r²SCAN+D3(BJ) predicts that a Si substitutional on As (SiAs) in Sb₂AsS₂ (No. 12) (on 1 of 6 sublattice sites) has a substitution energy of 1.0 eV. DFT-PBEsol predicts that a Se substitutional on S (SeS) (site 1 of 2) in GaAlS₃ (gallium aluminum sulfide) (No. 155) (on 1 of 24 sublattice sites) has a substitution energy of 0.5 eV. rev-vdW-DF2 gives a P substitutional on Se (PSe) (site 2 of 2) in Pb₈SSe₆Te (No. 65) (on 1 of 12 sublattice sites) (remark: doubtful: it includes the strain energy of another functional's geometry) a substitution energy of 1.8 eV. r²SCAN+D3(BJ) predicts that a Ga substitutional on Hg (GaHg) in Cd₂Hg₂ZnS₅ (cadmium mercury zinc sulfide) (No. 22) (on 1 of 6 sublattice sites) has a substitution energy of -0.4 eV. DFT (r2SCAN) gives a Sb substitutional on W (SbW) in WAl₅ intermetallic (No. 182) (on 1 of 8 sublattice sites) a substitution energy of 4.3 eV. DFT-PBEsol predicts that a Cr substitutional on vanadium (Cr_{V}) in Zr₂TiVC₄ (zirconium titanium vanadium carbide) (No. 160) (on 1 of 4 sublattice sites) has a substitution energy of 1.3 eV. DFT (r2SCAN) gives Mn substituting for Mg in Ba2MgAu3Zn4 (P-4m2) (1 in 4) a substitution energy of 0.5 eV. DFT-PBEsol gives an Au substitutional on Mg (AuMg) in MgScZnIn intermetallic (No. 216) (on 1 of 8 sublattice sites) a substitution energy of -0.2 eV. rev-vdW-DF2 predicts that Y substituting for Ba in cubic BaZrO3 (Pm-3m) (1 in 8) (remark: doubtful: it includes the strain energy of another functional's geometry) has a substitution energy of 1.6 eV. vdW-DF3-opt2 gives Zr substituting for Ba (site 2 of 2) in Ba3Cu4P4 (P-3m1) (1 in 9) (remark: doubtful: it includes the strain energy of another functional's geometry) a substitution energy of 0.4 eV. DFT (r2SCAN) gives K substituting for Rb (site 2 of 2) in CsRb4Br5 (Immm) (1 in 12) a substitution energy of 0.1 eV. SevenNet-0+D3(BJ) (machine-learned potential) gives Te substituting for Br in H6AlO4Br (C2/c) (1 in 4) a substitution energy of 2.7 eV. rVV10 predicts that a Se substitutional on Te (SeTe) (site 3 of 3) in 1T'-tantalum ditelluride (No. 12) (on 1 of 18 sublattice sites) has a substitution energy of -0.7 eV. DFT (r2SCAN) predicts that a Zn substitutional on Al (ZnAl) (next to 3 As and 1 P) in Al₂BPAs₂ (No. 156) (on 1 of 8 sublattice sites) (remark: doubtful) has a substitution energy of 1.0 eV. hybrid DFT (HSE06) predicts that an Ag substitutional on Cd (AgCd) in gamma-H₂CdO₂ (on 1 of 6 sublattice sites) has a substitution energy of 3.0 eV. hybrid DFT (HSE06) gives Cr substituting for In in delafossite AgInO2 (R-3m) (1 in 7) (remark: doubtful: it includes the strain energy of another functional's geometry) a substitution energy of -1.6 eV. DFT (r2SCAN) gives a Pb substitutional on Na (PbNa) (site 1 of 2) in TlNa₂SbI₆ (No. 146) (on 1 of 8 sublattice sites) a substitution energy of 2.6 eV. PET-OMat-S (machine-learned potential) gives a Ga substitutional on Si (GaSi) in SrPdAuSi₂ (strontium palladium gold silicide) (No. 119) (on 1 of 10 sublattice sites) a substitution energy of 0.0 eV. SevenNet-l3i5 (machine-learned potential) predicts that a Lu substitutional on Y (LuY) (next to 1 Sc, 8 Y and 4 Zn) in Y₂ScZn intermetallic (No. 99) (on 1 of 16 sublattice sites) has a substitution energy of 0.1 eV. hybrid DFT (HSE06) gives a Sc substitutional on Ti (ScTi) in Ti₃Sn intermetallic (No. 221) (on 1 of 24 sublattice sites) a substitution energy of 0.1 eV. PET-OMat-S (machine-learned potential) predicts that Cd substituting for In (site 1 of 7) in In7As2Sb5 (P1) (1 in 14) has a substitution energy of 0.4 eV. DFT (LDA) predicts that Pb substituting for Ge in Cd2GeAs4 (Pnma) (1 in 4) (remark: doubtful: it includes the strain energy of another functional's geometry) has a substitution energy of 0.7 eV. SevenNet-0 (machine-learned potential) gives Rh substituting for Co in Hf3Co2Cu3 (P31m) (1 in 6) a substitution energy of -0.7 eV. rev-vdW-DF2 gives a S substitutional on Te (STe) (next to 1 Hg and 3 Mg) in Hg₃MgSeTe₃ (No. 160) (on 1 of 12 sublattice sites) (remark: doubtful: it includes the strain energy of another functional's geometry) a substitution energy of -0.8 eV.